* Pr2Ga2Ge (Immm): Meep, on r2SCAN wire-grid extinction ratio at 365 nm 30.9 dB, wire-grid transmittance at 365 nm 67 %
* InAsSe (Pnma), temperature: 600, bands: hse06, doping: 19: Boltzmann transport at a constant relaxation time (r2SCAN's bands fitted to HSE06's, with spin-orbit coupling) Seebeck coefficient with 10¹⁹ electrons per cm³ at 600 K from the bands alone -266 μV/K, conductivity mass with 10¹⁹ electrons per cm³ at 600 K 0.21 mₑ, complexity factor with 10¹⁹ electrons per cm³ at 600 K 2.4, peak power factor with electrons at 600 K for 10 fs 13.2 μW/(cm K²), peak power factor with electrons at 600 K for 10 fs along the best axis 26.6 μW/(cm K²), ratio of the best axis's peak power factor with electrons at 600 K to the worst axis's at that doping 7.2
* CsS3 (P-1): r2SCAN density 2.98 g/cm³, energy above competing phases -4 meV/atom, cohesive energy 3.05 eV/atom [measured: density = 3.076 g/cm³ (triclinic)]
* Ba2SrSeO6 (Fm-3m), (210) face: r2SCAN surface energy 1.01 J/m2
* MgGa2SiN4 (I-42m), (102) surface: r2SCAN+rVV10 ionization potential 5.32 eV
* Y3NiAl3Ge2 (P-62m): isotropic Eliashberg theory in r2SCAN superconducting temperature by isotropic Eliashberg theory 0.4 K
* Ga4Bi3As (P-43m): r2SCAN+rVV10 free path beyond which half of the heat is carried at 300 K by the Boltzmann equation in r2SCAN 130.0 nm, share of the heat-carrying phonons' scattering that is by four-phonon collisions at 300 K by the Boltzmann equation in r2SCAN 24.0 %
* Li2MgZrO4 (I-4m2): r2SCAN formation energy -2.95 eV/atom